Computed values

Crystal; Space group; Functional; Remark; Energy of formation [eV/atom]; experimental value
tetragonal BaIrNiAs₂; I-4m2; OFR2; doubtful: it includes the strain energy of another functional's geometry; -0.7; -
monoclinic HfZr₂Se₃Te₂S; Cm; DFT (LDA); doubtful: it includes the strain energy of another functional's geometry; -1.2; -
YLu3S3O4; Amm2; DFT-PBEsol; -; -2.9; -
orthorhombic Hf₂Nb₂CN₂; Imm2; r2SCAN+SOC; doubtful: it includes the strain energy of another functional's geometry; -1.2; -
hexagonal Mn₅Rh; P-62m; SevenNet-0 (machine-learned potential); -; 0.0; -
Pb4Cd2Se5Te; P-3m1; DFT-HSE06; -; -0.6; -
orthorhombic La₃Al₃Si; Imm2; PET-MAD-S 1.6 (machine-learned potential); -; -0.6; -
orthorhombic Y₂S₃; Pnma; DFT-HSE06; -; -2.3; Y2S3 (P21/m): formation enthalpy = -1180 kJ/mol (298 K)
trigonal MgLaNi₂As₂; P-3m1; DFT (LDA); doubtful: it includes the strain energy of another functional's geometry; -0.8; -
tetragonal SrRuRhP₂; I-4m2; vdW-DF3-opt2; doubtful: it includes the strain energy of another functional's geometry; -1.0; -
trigonal ordered Sn₀.₅Ge₀.₂₅Si₀.₂₅; P-3m1; r2SCAN+SOC; doubtful: it includes the strain energy of another functional's geometry; 0.2; -
tetragonal BaMgCuAs₂; I-4m2; DFT-PBEsol; -; -0.7; -